Simulation summary

PbTe, sheet
functional: SevenNet-l3i5 (machine-learned potential)
minimum optical phonon frequency ω_min at the Γ point (imaginary modes negative): 28.78 cm-1

monoclinic Cu2H2OS (space group No. 6), biaxial ε_∥ = -0.8%, (001) plane
functional: MACE-MPA-0 (machine-learned potential)
minimum optical phonon frequency ω_min at the Γ point (imaginary modes negative): 84.79 cm-1

rhombohedral ordered AlP0.5Sb0.5 (space group No. 160), biaxial ε_∥ = -1.5%, (10-10) plane
functional: LDA
minimum optical phonon frequency ω_min at the Γ point (imaginary modes negative): 64.38 cm-1

hexagonal ScGaP (space group No. 189)
functional: PET-OMat-S (machine-learned potential)
minimum optical phonon frequency ω_min at the Γ point (imaginary modes negative): -85.24 cm-1

orthorhombic Fe2PtCo (space group No. 47)
functional: PET-OMat-S (machine-learned potential)
minimum optical phonon frequency ω_min at the Γ point (imaginary modes negative): 122.5 cm-1

monoclinic Cd2Zn4S3Te3 (space group No. 8)
functional: MACE-MPA-0 (machine-learned potential)
minimum optical phonon frequency ω_min at the Γ point (imaginary modes negative): 30.55 cm-1

tetragonal sodium alanate (space group No. 88), biaxial ε_∥ = -1.5%, (001) plane
functional: PBE
minimum optical phonon frequency ω_min at the Γ point (imaginary modes negative): 116.9 cm-1
average ε_∞: 3.255
n_avg (long-wavelength limit, mean over directions): 1.804
Δn (n_e − n_o): 0.048

tetragonal ordered AlAs0.5Sb0.5 (space group No. 115)
functional: TPSS
minimum optical phonon frequency ω_min at the Γ point (imaginary modes negative): 78.58 cm-1

1T-palladium ditelluride, at the lattice parameters of NiTe2
functional: rev-vdW-DF2
minimum optical phonon frequency ω_min at the Γ point (imaginary modes negative): 94.92 cm-1

cubic ordered Al0.75In0.25As (space group No. 215), at the lattice parameters of InGa3As4
functional: LDA
minimum optical phonon frequency ω_min at the Γ point (imaginary modes negative): 68.95 cm-1

tetragonal Al2O2Se (space group No. 139)
functional: LDA
minimum optical phonon frequency ω_min at the Γ point (imaginary modes negative): -92.73 cm-1

rhombohedral AgCu3O2 (space group No. 166)
functional: PBE
minimum optical phonon frequency ω_min at the Γ point (imaginary modes negative): 60.91 cm-1

tetragonal platinum(II) sulfide, under +3.6% shear between [110] and [001]
functional: PET-OMAD-S (machine-learned potential)
minimum optical phonon frequency ω_min at the Γ point (imaginary modes negative): 102.0 cm-1

rhombohedral Mg2TiGeO6 (space group No. 146)
functional: rigid-ion Morse (force field)
minimum optical phonon frequency ω_min at the Γ point (imaginary modes negative): 208.2 cm-1

CdZnSe2 (space group P3m1)
functional: PET-MAD-S 1.6 (machine-learned potential)
minimum optical phonon frequency ω_min at the Γ point (imaginary modes negative): 43.79 cm-1

monoclinic ordered Ge0.25Si0.75O2 (space group No. 5), pressurized to 16 GPa
functional: r2SCAN
minimum optical phonon frequency ω_min at the Γ point (imaginary modes negative): 82.34 cm-1

AuCu3-type YSn3 (space group Pm-3m), -1.2% uniaxial strain along [111]
functional: optB88-vdW
minimum optical phonon frequency ω_min at the Γ point (imaginary modes negative): 66.46 cm-1

hexagonal molybdenum phosphide (space group No. 187), under +2.25% shear between [1-100] and [11-20]
functional: PBE
minimum optical phonon frequency ω_min at the Γ point (imaginary modes negative): 393.1 cm-1

trigonal ordered In0.5Ga0.5N (space group No. 156), uniaxial strain ∥ [0001]: +1.2%
functional: PBEsol
minimum optical phonon frequency ω_min at the Γ point (imaginary modes negative): 105.7 cm-1

orthorhombic TiNbSi2 (space group No. 47), +3% strain along [010], no Poisson relaxation
functional: LDA
minimum optical phonon frequency ω_min at the Γ point (imaginary modes negative): -75.90 cm-1

trigonal Cu2FI (space group No. 156)
functional: PBEsol
minimum optical phonon frequency ω_min at the Γ point (imaginary modes negative): -112.2 cm-1

monoclinic MgCdZn2O4 (space group No. 8)
functional: MACE-MPA-0 (machine-learned potential)
minimum optical phonon frequency ω_min at the Γ point (imaginary modes negative): 66.57 cm-1

cubic YAu2Tl (space group No. 225), pressurized to 0.5 GPa
functional: PBEsol
minimum optical phonon frequency ω_min at the Γ point (imaginary modes negative): 71.03 cm-1

tetragonal SnSc2Te4 (space group No. 119)
functional: PET-OMAD-S (machine-learned potential)
minimum optical phonon frequency ω_min at the Γ point (imaginary modes negative): 26.15 cm-1

rhombohedral AgAlPCl (space group No. 160)
functional: vdW-DF-cx
minimum optical phonon frequency ω_min at the Γ point (imaginary modes negative): -73.24 cm-1

hcp silver, biaxial ε_∥ = +0.75%, (0001) plane
functional: EAM (force field)
minimum optical phonon frequency ω_min at the Γ point (imaginary modes negative): 79.77 cm-1

tetragonal ordered RbBr0.5I0.5 (space group No. 123)
functional: PBE
minimum optical phonon frequency ω_min at the Γ point (imaginary modes negative): 33.53 cm-1
average ε_∞: 2.994

trigonal ordered GaTe0.25Se0.75 (space group No. 156), biaxial ε_∥ = -2%, (0001) plane
functional: PET-MAD-S 1.6+D3(BJ) (machine-learned potential)
minimum optical phonon frequency ω_min at the Γ point (imaginary modes negative): 18.15 cm-1

CaCo2TiO6 (space group R32)
functional: MACE-MPA-0 (machine-learned potential)
minimum optical phonon frequency ω_min at the Γ point (imaginary modes negative): -344.4 cm-1

trigonal Zn2GeGa5 (space group No. 156)
functional: PET-MAD-S 1.6 (machine-learned potential)
minimum optical phonon frequency ω_min at the Γ point (imaginary modes negative): 21.86 cm-1

tetragonal lanthanum tantalate (space group No. 115)
functional: MACE-MPA-0+D3(BJ) (machine-learned potential)
minimum optical phonon frequency ω_min at the Γ point (imaginary modes negative): -143.4 cm-1

trigonal InScAlN3 (space group No. 156)
functional: PET-MAD-S 1.6 (machine-learned potential)
minimum optical phonon frequency ω_min at the Γ point (imaginary modes negative): 62.74 cm-1